Calculated properties

Q: What does r2SCAN on r2SCAN+rVV10 geometries give for a surface Zn atom (bonded to 2 F and O, and to N of the adsorbate; 0.2 Å below the adsorbate-free surface's top heavy atom) beside intact adsorbed aniline on fluorinated ZnO(101̄0) surface of wurtzite, 11.9 F per nm² (coverage 0.75 per nm²) (remark: the surface is metastable, as it has a lower form; a bond of the surface opens)?
A: The Bader effective charge of zinc in the ground state is 1.37 e and the Q_Bader of Zn (final state, incl. core-hole charge) is 1.95 e.